Calculated properties

Mn3 O4 Sr1 in No. 65; r²SCAN+rVV10; near-Fermi-level density of states (DOS, window half-width ≈ 0.2 eV): 0.279 states/eV per atom; degree of spin polarisation around EF: -8.01 %; highest spin moment of any atom: 3.787 μ_B